First-principles data

formula  symmetry  method  longitudinal wave velocity of the polycrystalline aggregate [km/s]  transverse acoustic velocity v_T in polycrystalline form [km/s]  Θ_D (elastic) [K]
Ni4Cu  C2/m, no. 12  r²SCAN  5.941  3.140  474.6